First-principles data

PBEsol run on Mg2ScZn (P4mm), Al substituting for Zn, 1 in 8 finished: substitution energy E_sub = 0.09 eV
WC run on Nb5V3C3N5 (P3m1) finished: formation energy per atom = -1.04 eV per atom
r2SCAN run on Sr₃PbCu₂O₆ (C2, monoclinic) finished: average bond length from Sr to its 7 closest atoms = 2.598 Å, average bond length from Pb to its 7 closest atoms = 2.616 Å
r2SCAN run on PdCu5 (Cmmm) finished: atomic volume = 12.1 Å³/atom
r2SCAN run on Mg2ZnSSe2 (Cmc21), (100) surface, 12.3 Å film finished: surface energy γ = 0.54 J/m2
HSE06+D3 run on LaH2Cl (R-3m), sheet, 2 layers finished: electron affinity = 3.43 eV
r2SCAN run on Ba2AuCu, (11-20) film, about 9 Å thick finished: electronic density of states near the Fermi level (within about 0.2 eV) = 0.654 states/eV per atom
HISS run on Rh4CoAl5 (P4/mmm), (101) surface, 11.6 Å film (remark: doubtful: it includes the strain energy of another functional's geometry) finished: surface energy γ = 2.92 J/m2